Simulation summary

With r²SCAN, we obtain for monoclinic lanthanum ruthenium silicide (La₂RuSi₂) (C2/m) a net magnetic moment μ of 0.0 μB/atom.

With r2SCAN+U, we obtain for SrV6O11 (P21/m) a net magnetic moment μ of 0.3 μB/atom.

Calculations on orthorhombic Ti₄VZn₅ intermetallic (Pmmm) with r²SCAN yield a net magnetic moment μ of 0.0 μB/atom.

Calculations on orthorhombic lithium manganese plutonium oxide (LiMnPu₂O₈) (Cmmm) with r²SCAN yield a net magnetic moment μ of 0.7 μB/atom.

Calculations on rhombohedral manganese palladium fluoride (MnPdF₆) (R-3) with r2SCAN+U yield a net magnetic moment μ of 0.0 μB/atom.

Calculations on monoclinic potassium strontium neptunium selenide (K₃Sr₂NpSe₆) (C2/m) with r2SCAN+rVV10 yield a net magnetic moment μ of 0.0 μB/atom.

With r2SCAN+rVV10, we obtain for monoclinic Cs₅OBr₂ (C2) a net magnetic moment μ of 0.0 μB/atom.

Calculations on ZrCl3 (P63/mcm) with LAK (remark: in its own antiferromagnetic order) yield a net magnetic moment μ of 0.0 μB/atom.

Calculations on alpha-lithium iridate (C2/m) with BEEF-vdW yield a net magnetic moment μ of 0.0 μB/atom.

With r²SCAN, we obtain for Mn6AlGe (P4/mmm) a net magnetic moment μ of 0.4 μB/atom.

With r²SCAN, we obtain for triclinic calcium tantalum nitride (Ca₄TaN₄) (P-1) a net magnetic moment μ of 0.0 μB/atom.

Calculations on trigonal cesium sodium bismuth fluoride (CsNaBiF₆) (P-31c) with r²SCAN yield a net magnetic moment μ of 0.0 μB/atom.

Calculations on monoclinic barium iridium nitride (Ba₆IrN) (C2/m) with r2SCAN+rVV10 yield a net magnetic moment μ of 0.0 μB/atom.

Calculations on monoclinic Ca₄AgGa intermetallic (C2/c) with r²SCAN yield a net magnetic moment μ of 0.0 μB/atom.

Calculations on diyttrium carbide electride with vdW-DF3-opt2 yield a net magnetic moment μ of 0.1 μB/atom.

Calculations on orthorhombic Sr₆Ga₂Sn intermetallic (Immm) with r²SCAN yield a net magnetic moment μ of 0.0 μB/atom.

With r2SCAN+rVV10, we obtain for monoclinic rubidium protactinium tin telluride (Rb₂PaSnTe₄) (P2/m) a net magnetic moment μ of 0.0 μB/atom.

Calculations on triclinic cesium chromium vanadium selenide (CsCr₄VSe₈) (P-1) with r²SCAN yield a net magnetic moment μ of 1.0 μB/atom.

Calculations on tetragonal cesium indium oxide (Cs₉InO₄) (I4/mcm) with r2SCAN+rVV10 yield a net magnetic moment μ of 0.0 μB/atom.

With r²SCAN, we obtain for Ca5Ge2Sb (I4/mcm) a net magnetic moment μ of 0.0 μB/atom.

With r²SCAN, we obtain for monoclinic Sr₄Ca₅Mg₂ intermetallic (P2/m) a net magnetic moment μ of 0.0 μB/atom.

Calculations on Ba2Zn (Cmc21) with r²SCAN yield a net magnetic moment μ of 0.0 μB/atom.

Calculations on rhombohedral Sc₆AtO₁₂ (R-3) with r²SCAN yield a net magnetic moment μ of 0.0 μB/atom.

Calculations on rhombohedral Ba₂MgAg intermetallic (R3m) with r2SCAN+rVV10 yield a net magnetic moment μ of 0.0 μB/atom.

Calculations on monoclinic Ba₅Zn₄ intermetallic (C2/m) with r²SCAN yield a net magnetic moment μ of 0.0 μB/atom.

Calculations on K3Np2O7 (C2) with r²SCAN yield a net magnetic moment μ of 0.0 μB/atom.

Calculations on tetragonal Y₄CuZn intermetallic (P4/mmm) with r²SCAN yield a net magnetic moment μ of 0.0 μB/atom.

With r²SCAN, we obtain for orthorhombic zirconium boride (Zr₅B₆) (Cmmm) a net magnetic moment μ of 0.0 μB/atom.

With r2SCAN+rVV10, we obtain for LaScSb (I4/mmm) a net magnetic moment μ of 0.6 μB/atom.

With r2SCAN+rVV10, we obtain for hexagonal cesium scandium sulfide (Cs₆ScS₄) (P6₃mc) a net magnetic moment μ of 0.0 μB/atom.

Calculations on rhombohedral magnesium zirconium carbide (MgZr₂C) (R3m) with r²SCAN yield a net magnetic moment μ of 0.0 μB/atom.

Calculations on monoclinic sodium chromium plutonium oxide (NaCrPuO₆) (P2₁/c) with r²SCAN yield a net magnetic moment μ of 0.3 μB/atom.